- beta-Si₃N₄, Tc_Si center, total spin moment of 1 μB in the -2 charge state and 0 μB in the -3 charge state, with a metastable structure in the -3 charge state: HSE06 + one-dimensional multiphonon theory (remark: one charge is never the lowest (negative U); a lower electronic state was found; the repulsion is overstated; such values missed their lab check badly, and real capture can be far faster) direct multiphonon capture cross-section at 300 K (electron capture at charge -2) 3.6e-22 cm², direct multiphonon capture cross-section at 450 K (electron capture at charge -2) 1e-20 cm², direct multiphonon capture coefficient at 300 K (electron capture at charge -2) 4.9e-15 cm³/s, activation energy of the capture cross-section near 300 K (electron capture at charge -2) 0.24 eV
- amorphous Ga-Zn oxide (Ga:Zn = 1:2), O atom (bonded to 1 Ga and 3 Zn; 3.42 Å from the defect) at an O vacancy with one H 4.0 Å away (charge -1; as H on metal; the missing O was bonded to 1 Ga and 2 Zn; the metals nearest to the vacant site are Zn at 1.4 Å, Zn at 1.7 Å, Ga at 2.1 Å, Ga at 3.1 Å and Zn at 3.2 Å): LAK on r2SCAN geometries (remark: such values missed their lab check; a learned potential made the glass; metals trap two of the electrons, and in HSE06 such forms are almost never as stable as charge +1) quadrupole coupling C_Q of ¹⁷O -3.62 MHz
- sinoite (Si₂N₂O), nearest-neighbor B_Si–P_Si pair, charge +1, spin 1/2, about C1 symmetry, nucleus: P with 1 O at 1.56 Å and 3 N at 1.63 to 1.66 Å, part of the defect, 4.17 Å from the atom with the most spin: DD-PBE0 on HSE06 geometries (remark: not fully relaxed) net spin on the atom (in its Voronoi cell) 0.001 electrons
- dissociation of adsorbed CH₃N(CH₂)CH₃ into CH₃N(CH₂)CH₂* and H* on Al-terminated NiAl(100): harmonic transition-state theory on optB88-vdW//rev-vdW-DF2 (remark: the same calculation in rev-vdW-DF2 missed its lab check on barriers) log10 of the forward rate constant in s⁻¹ (200 °C) 2.2, log10 of the forward rate constant in s⁻¹ (300 °C) 4.0, log10 of the forward rate constant in s⁻¹ (400 °C) 5.2, log10 of the backward rate constant in s⁻¹ (300 °C, per site at unit coverages) -3.1